* La3Mg2Pt3 [P63/mcm]: DFT-r2SCAN cell volume per atom 24.1 Å3/atom
* TlAcTiS4 [P21/m]: r2SCAN+rVV10 cell volume per atom 27.5 Å3/atom